DFT results

We ran LC-ωPBE on a Ge dangling bond (backed by two Ge and one O) near the interface of SiO2 on Ge(001) (0.6 Å into the Ge from interface 1, total charge 0, reaction: Ge• + HCl → Ge-Cl + H) (remark: one path at one site in one model; the released atom ends up bonded, not free; an end point may not be fully relaxed; may include a change elsewhere in the stack; not checked against measurements) and found that its final-state energy relative to the isolated neutral dangling bond and gas-phase HCl is 0.99 eV.